At the PBE0-D3(BJ)//ωB97X-D3(BJ) level, gaseous GaMe2(acac) (name: (acetylacetonato)dimethylgallium) (remark: not checked against measurements) shows a vertical ionization energy of 8.27 eV, an adiabatic ionization potential of 8.02 eV, an electron affinity (adiabatic) of 0.42 eV and a vertical photodetachment energy of the anion of 0.79 eV. At the B2GP-PLYP-D3(BJ)//ωB97X-D3(BJ) level, gaseous ZrMeCl2 (name: dichloro(methyl)zirconium) (remark: not checked against measurements) shows a vertical ionization energy of 7.62 eV, an adiabatic ionization potential of 7.28 eV and a vertical electron affinity of 1.00 eV. According to B2GP-PLYP-D3(BJ)//ωB97X-D3(BJ), gaseous YH3 (name: yttrium trihydride) (remark: not checked against measurements) has a vertical ionization energy of 9.44 eV, an adiabatic ionisation energy to the rearranged cation of 7.40 eV, a vertical electron affinity of 0.56 eV, an electron affinity (adiabatic) of 0.84 eV and a vertical photodetachment energy of the anion of 0.96 eV. At the CCSD(T)//ωB97X-D3(BJ) level, gaseous SiClI (name: chloroiodosilylene) shows a vertical ionization energy of 9.38 eV and an adiabatic ionization potential of 9.09 eV. At the PBE0-D3(BJ)//ωB97X-D3(BJ) level, gaseous NiMe (name: methylnickel) (remark: not checked against measurements) shows a vertical ionization energy of 7.97 eV, an adiabatic ionization potential of 7.94 eV and a vertical electron affinity of 0.43 eV. At the CCSD(T)//ωB97X-D3(BJ) level, gaseous CrMe (name: methylchromium) (remark: not checked against measurements) shows a vertical ionization energy of 7.31 eV, an adiabatic ionization potential of 7.26 eV and a vertical electron affinity of 0.56 eV. At the r2SCAN-D4//ωB97X-D3(BJ) level, gaseous Bi(OtBu) (name: (tert-butoxo)bismuth) (remark: not checked against measurements) shows a vertical ionization energy of 7.34 eV, an adiabatic ionization potential of 7.31 eV, a vertical electron affinity of 0.98 eV, an electron affinity (adiabatic) of 1.20 eV and a vertical photodetachment energy of the anion of 1.19 eV. According to B2GP-PLYP-D3(BJ)//ωB97X-D3(BJ), gaseous SbClBr (name: bromochloroantimony) (remark: not checked against measurements) has a vertical ionization energy of 8.20 eV, an adiabatic ionization potential of 8.16 eV and a vertical electron affinity of 1.64 eV. At the r2SCAN-D4//ωB97X-D3(BJ) level, gaseous ZrCl(OH) (name: chloro(hydroxo)zirconium) (remark: not checked against measurements; a ground state's spin is unsure; not a one-electron transition, so may not be a spectrum's first strong band) shows a vertical ionization energy of 7.05 eV. According to PBE0-D3(BJ)//ωB97X-D3(BJ), gaseous NiCl2(NCMe) (name: (acetonitrile)dichloronickel) (remark: not checked against measurements) has a vertical ionization energy of 9.54 eV, an adiabatic ionization potential of 9.27 eV, a vertical electron affinity of 1.77 eV, an AEA (anion consists of loosely bound fragments) of 2.38 eV and a VDE (anion optimizes to a loose complex of fragments) of 3.44 eV. At the r2SCAN-D4//ωB97X-D3(BJ) level, gaseous CrF (name: chromium monofluoride) (remark: not checked against measurements) shows a vertical ionization energy of 8.44 eV, an adiabatic ionization potential of 8.35 eV, a vertical electron affinity of 0.67 eV, an electron affinity (adiabatic) of 0.67 eV and a vertical photodetachment energy of the anion of 0.72 eV. According to r2SCAN-D4//ωB97X-D3(BJ), gaseous AsCl2(SH) (name: dichloro(sulfanyl)arsine) (remark: not checked against measurements) has a vertical ionization energy of 9.75 eV, an adiabatic ionization potential of 9.51 eV, an electron affinity (adiabatic) of 1.94 eV and a vertical photodetachment energy of the anion of 3.25 eV. According to r2SCAN-D4//ωB97X-D3(BJ), gaseous SnCl4(OH2) (name: aquatetrachlorotin) (remark: not checked against measurements) has a vertical ionization energy of 10.57 eV, an adiabatic ionization potential of 10.06 eV, a vertical electron affinity of 1.17 eV, an AEA (anion consists of loosely bound fragments) of 2.63 eV and a VDE (anion optimizes to a loose complex of fragments) of 4.04 eV. According to r2SCAN-D4//ωB97X-D3(BJ), gaseous In(OiPr)2 (name: diisopropoxoindium) (remark: not checked against measurements) has a vertical ionization energy of 7.51 eV, a vertical electron affinity of 1.69 eV, an electron affinity (adiabatic) of 2.44 eV and a vertical photodetachment energy of the anion of 2.80 eV. According to r2SCAN-D4//ωB97X-D3(BJ), gaseous Ta(GeH3)Cl4 (name: tetrachloro(germyl)tantalum) (remark: not checked against measurements) has a vertical ionization energy of 9.26 eV, an adiabatic ionisation energy to the rearranged cation of 8.18 eV, a vertical electron affinity of 1.86 eV, an electron affinity (adiabatic) of 2.26 eV and a vertical photodetachment energy of the anion of 2.60 eV. According to ωB97M-V//ωB97X-D3(BJ), gaseous BH2(NHMe) (name: (methylamino)borane) has a vertical ionization energy of 10.28 eV.